| formula | space group | system | theory | remark | result |
|---|---|---|---|---|---|
| substitutional S at the Si site 3.0 Å below the Co/Si-terminated CoSi(100) surface | - | - | rev-vdW-DF2 | this method missed its lab check on pure metals; the clean slab may be magnetic | reaction energy for substituting S for Si, consuming H2S(g) and releasing H2(g) and Si(s) 1.61 eV |
| the Sc adatom on Al/Sc-terminated L12 Al3Sc(211) | - | ideal cut, lowest-energy termination | PBEsol + transition-state theory with r2SCAN vibrations | the same calculation in r2SCAN missed its lab check on pure metals' adatoms | log10 of the defect diffusion coefficient along [01-1] in cm²/s at 300 °C -4.1; log10 of the surface mass-transport diffusivity δD (cm³/s) at 100 °C along [01-1], stoichiometric crystal -31.3; log10 of the surface mass-transport diffusivity δD (cm³/s) at 300 °C along [01-1], stoichiometric crystal -23.9; log10 of the surface mass-transport diffusivity δD (cm³/s) at 400 °C along [01-1], stoichiometric crystal -21.9 |
| niobium mononitride | P-6m2, no. 187 | H diffusing interstitially, no tunneling, in the fastest direction, along [001], under 1 bar of H2, as if the solution stayed dilute and no compound formed | r2SCAN + harmonic transition-state theory | not checked against measurements | log10 permeability in atoms/(m·s) at 100 °C -8.8; log10 permeability in atoms/(m·s) at 400 °C 3.9; log10 permeability in atoms/(m·s) at 800 °C 9.8 |
| α-quartz SiO2(0001) with 9.7 geminal silanols per nm² | - | N atom (in C12H31N4W; bonded to C and W; N-C 1.43 Å, N-W 1.76 Å) of reacted W(NtBu)2(NMe2)2 (turned into C12H31N4W (with H from the slab, on O)), coverage 0.70 per nm² | PBEsol ΔSCF on r2SCAN+rVV10 geometries | its lab check passed, but had no case like this; other products may be lower | N 1s core ionization energy (relative to the vacuum level of the surface with no adsorbate, calibrated using one experimental peak) 402.22 eV |